compound & symmetry & case & theory & D(E) averaged from about 0.4 eV below to about 0.4 eV above E$_F$ [states/eV per atom] \\
\hline
CuInO$_3$ & No. 160 & $\mathrm{Cl_{O}}$ (site 3 of 3), site fraction 1/21 & HSEsol & 0.106 \\
VMoIr$_6$ & No. 187 & $\mathrm{Cu_{Ir}}$ (site 2 of 2), 5.56% Cu doping & DFT (PBEsol) & 0.580 \\